crystal	space group	system	method	bulk modulus B [GPa]
MgB2Se4	I4/m	lattice parameters set to MgB2S4 values	DFT (r2SCAN)	76